r2SCAN ΔSCF on r2SCAN+rVV10 geometries run on bare (111)-oriented copper surface, surface Cu atom (bonded to 9 Cu, and to N of the adsorbate; 0.2 Å above the adsorbate-free surface's top heavy atom; one of 2 alike) beside intact adsorbed SiMe(NMe2)3, surface concentration Γ = 1.14 nm⁻² (remark: its lab check passed, but had no case like this) finished: Cu 2p3/2 core-level binding energy relative to EF (calibrated against one experimental peak) = 932.44 eV, ΔBE(Cu 2p3/2) vs. the substrate peak = -0.36 eV, Cu 2p3/2 initial-state shift vs. the substrate line = -0.40 eV, final-state term of ΔEB(Cu 2p3/2) relative to the substrate peak = 0.04 eV